First-principles data

compound & system & theory & remark & piezoelectric constant d33 [pm/V] & piezoelectric constant d31 [pm/V] & piezoelectric constant d32 [pm/V] & piezoelectric constant d15 [pm/V] & piezoelectric constant d24 [pm/V] & piezoelectric constant d33,f of a clamped film (along c) [pm/V] \\
\hline
polar orthorhombic (Pca21) Hf0.5Zr0.5O2 with Sr on 3.12% of the cation sites, compensating vacancies on 1.56% of the O sites and uncompensated vacancies on 1.56% of the O sites & stress-free, one quasi-random Zr16Hf15SrO62 cell, single domain, axis 1 the long one and 3 along the polarization as counted from fluorite & LDA & not checked against measurements & -2.5 & -0.1 & -2.1 & 0.4 & 9.7 & -3.30 \\